[revPBE] antifluorite Ir2P, neutral oxygen at an interstitial site, supercell of 24 atoms, under phosphorus-rich conditions (remark: doubtful: it includes the strain energy of another functional's geometry): defect formation energy = 1.7 eV
[PET-OMat-S (machine-learned potential)] β-CeIr2Si2, neutral silicon vacancy (4-fold site), 30-atom supercell, referenced to the pure elements: defect formation energy = 2.0 eV
[GGA-PBEsol] 4H-SiC (space group P6_3mc, no. 186), neutral oxygen at an interstitial site, -0.75% biaxial (0001) strain, 32-atom supercell, C-rich conditions (remark: doubtful: it includes the strain energy of another functional's geometry): defect formation energy = 0.8 eV
[DFT-LDA] ordered Ta1.5Nb0.5O5 (space group Pm, no. 6), neutral oxygen vacancy (site 3 of 10), 28-atom supercell, referenced to the pure elements (remark: doubtful: it includes the strain energy of another functional's geometry): defect formation energy = 6.5 eV
[GGA-PBE] MgPbZr2S6 (space group Pm), neutral Pb interstitial, 30-atom cell, from the pure elements (remark: doubtful: it includes the strain energy of another functional's geometry): defect formation energy = 0.4 eV
[rSCAN] ordered Ga0.8Al0.2As (space group I-4, no. 82), neutral arsenic vacancy (next to 4 Ga), 40-atom supercell, referenced to the pure elements (remark: doubtful: it includes the strain energy of another functional's geometry): defect formation energy = 4.0 eV
[PET-OMat-S (machine-learned potential)] MoSiC2 (space group P6_3mc, no. 186), neutral silicon vacancy, 32-atom supercell, referenced to the pure elements: defect formation energy = 4.1 eV
[r2SCAN meta-GGA] Ba3TaTi2O9 (space group Cmmm, no. 65), neutral barium vacancy (site 1 of 2), 30-atom supercell, referenced to the pure elements (remark: doubtful: it includes the strain energy of another functional's geometry): defect formation energy = 3.9 eV
[MACE-MPA-0 (machine-learned potential)] cubic Ca3PCl3, neutral phosphorus vacancy, 28-atom supercell, referenced to the pure elements: defect formation energy = 4.0 eV
[GGA-PBEsol] LaH2F (space group P6/mmm, no. 191), neutral fluorine vacancy, 32-atom supercell, referenced to the pure elements: defect formation energy = 6.4 eV
[DFT-LDA] ordered CsCl0.5I0.5 (space group R-3m, no. 166), neutral interstitial chlorine, 28-atom supercell, referenced to the pure elements: defect formation energy = 0.2 eV
[SevenNet-l3i5 (machine-learned potential)] chalcopyrite ZnSiP2 (space group I-42d, no. 122), neutral zinc vacancy, 32-atom supercell, referenced to the pure elements: defect formation energy = 1.7 eV